Computed values

When tetragonal CaMnPdAs2 (calcium manganese palladium arsenide) in I-4m2 is calculated with r²SCAN, the resistivity times mean free path along worst axis is 21.9 ×10⁻¹⁶ Ω m² and the spin polarisation of current is 47 %.

When CuAu4Ge in C2/m is calculated with r²SCAN, the resistivity times mean free path along worst axis is 23.3 ×10⁻¹⁶ Ω m².

We ran r²SCAN on ZrRh4Zn2Ga in P4/mmm and found that its resistivity times mean free path along worst axis is 22.8 ×10⁻¹⁶ Ω m².

When tetragonal YScMg6 intermetallic in P4/mmm is calculated with r²SCAN, the resistivity times mean free path along worst axis is 18.1 ×10⁻¹⁶ Ω m².

We ran r²SCAN on orthorhombic ZrCo intermetallic in Pnma and found that its resistivity times mean free path along worst axis is 28.1 ×10⁻¹⁶ Ω m².

We ran r²SCAN on La5Ir2Pt in Cmcm and found that its resistivity times mean free path along worst axis is 66.5 ×10⁻¹⁶ Ω m².

When monoclinic Cr4Ti2Si3C3 in C2/c is calculated with r²SCAN, the resistivity times mean free path along worst axis is 31.4 ×10⁻¹⁶ Ω m².

When tetragonal Ru5Sc2GeB2 in P4/mbm is calculated with r²SCAN, the resistivity times mean free path along worst axis is 19.5 ×10⁻¹⁶ Ω m².

When orthorhombic AgAu6In intermetallic in Amm2 is calculated with r²SCAN, the resistivity times mean free path along worst axis is 11.0 ×10⁻¹⁶ Ω m².

We ran r²SCAN on orthorhombic ordered BaSn0.5Ge0.5 in Amm2 and found that its resistivity times mean free path along worst axis is 241 ×10⁻¹⁶ Ω m².

When Ag5Sb3 in Cmmm is calculated with r²SCAN, the resistivity times mean free path along worst axis is 19.6 ×10⁻¹⁶ Ω m².

When monoclinic Cs2ThPuS4 (cesium thorium plutonium sulfide) in P2/m is calculated with r²SCAN+rVV10, the resistivity times mean free path along worst axis is 509 ×10⁻¹⁶ Ω m².

We ran r²SCAN on orthorhombic Hf6Rh5Pd intermetallic in Immm and found that its resistivity times mean free path along worst axis is 17.3 ×10⁻¹⁶ Ω m².

When tetragonal Ca2AgAu3Ga4 intermetallic in P-4m2 is calculated with r²SCAN, the resistivity times mean free path along worst axis is 34.1 ×10⁻¹⁶ Ω m².

When hexagonal AgAu6Zn6 intermetallic in P6/mmm is calculated with r²SCAN, the resistivity times mean free path along worst axis is 12.3 ×10⁻¹⁶ Ω m².

We ran r²SCAN on tetragonal Pd2PtSn intermetallic in P4/mmm and found that its resistivity times mean free path along worst axis is 56.3 ×10⁻¹⁶ Ω m².

We ran r²SCAN on LuScO2 in R-3m and found that its resistivity times mean free path along worst axis is 287 ×10⁻¹⁶ Ω m².

We ran r²SCAN on SrY5S6 in C2/m and found that its resistivity times mean free path along worst axis is 18.1 ×10⁻¹⁶ Ω m².

When LaRuIr2Ga4 in R-3m is calculated with r²SCAN, the resistivity times mean free path along worst axis is 41.8 ×10⁻¹⁶ Ω m².

When tetragonal Ca2ZrRh4As3 (calcium zirconium rhodium arsenide) in P-4m2 is calculated with r²SCAN, the resistivity times mean free path along worst axis is 30.2 ×10⁻¹⁶ Ω m².

We ran r²SCAN+rVV10 on tetragonal Ca2As (calcium arsenide) in I4/mmm and found that its resistivity times mean free path along worst axis is 785 ×10⁻¹⁶ Ω m².

We ran r²SCAN on monoclinic NbCuZn11 intermetallic in C2/m and found that its resistivity times mean free path along worst axis is 23.9 ×10⁻¹⁶ Ω m².

When monoclinic Pd8SnBi2 intermetallic in C2/m is calculated with r²SCAN, the resistivity times mean free path along worst axis is 18.1 ×10⁻¹⁶ Ω m².

We ran r²SCAN on monoclinic Ni3Rh3Ir2 intermetallic in C2/m and found that its resistivity times mean free path along worst axis is 8.27 ×10⁻¹⁶ Ω m² and its spin polarisation of current is -28 %.

When SrPt2InGe in P4/nmm is calculated with r²SCAN, the resistivity times mean free path along worst axis is 18.8 ×10⁻¹⁶ Ω m².

When monoclinic V8Mo4Cr intermetallic in C2/m is calculated with r²SCAN, the resistivity times mean free path along worst axis is 9.86 ×10⁻¹⁶ Ω m².

When Ir2In2Ga in Ibam is calculated with r²SCAN, the resistivity times mean free path along worst axis is 33.4 ×10⁻¹⁶ Ω m².

When monoclinic Ca2IrCu2 intermetallic in C2/c is calculated with r²SCAN, the resistivity times mean free path along worst axis is 28.5 ×10⁻¹⁶ Ω m².

When Ca2La4As3N2 in I4/mmm is calculated with r²SCAN+rVV10, the resistivity times mean free path along worst axis is 906 ×10⁻¹⁶ Ω m².

We ran r²SCAN on monoclinic Sc2InGe (scandium indium germanide) in P2_1/m and found that its resistivity times mean free path along worst axis is 35.1 ×10⁻¹⁶ Ω m².

When monoclinic CaSc5S6 (calcium scandium sulfide) in C2/m is calculated with r²SCAN, the resistivity times mean free path along worst axis is 19.3 ×10⁻¹⁶ Ω m².

We ran r²SCAN+rVV10 on monoclinic La6P2Te3Se in C2/m and found that its resistivity times mean free path along worst axis is 46.4 ×10⁻¹⁶ Ω m².